With G₀W₀@r2SCAN (with r2SCAN's spin-orbit coupling added), we obtain for Bi2TeO6 [Cmce] a computed spin-orbit-corrected G0W0 minimum direct gap of 3.26 eV and a computed ΔEg (direct minus fundamental, SOC-corrected G0W0) of 0.02 eV.
Calculations on BaSi(PO4)2 [C2/m] with DFT (r2SCAN) yield a net spin moment of 0.00 μB/atom.
With r2SCAN+rVV10, we obtain for VPdCuP2 [Pnma] (remark: the magnetic order is undecided) a net spin moment of 0.12 μB/atom.
With r2SCAN+rVV10, we obtain for VTeF [P2/m] (remark: the magnetic order is undecided) a maximum magnetic moment on an individual atom of 2.09 Bohr magnetons, a μ0M of 0.41 T, an unsigned degree of spin polarisation at EF of 79 % and a lowest energy among non-FM spin configurations, referenced to FM of 2 meV per magnetic atom.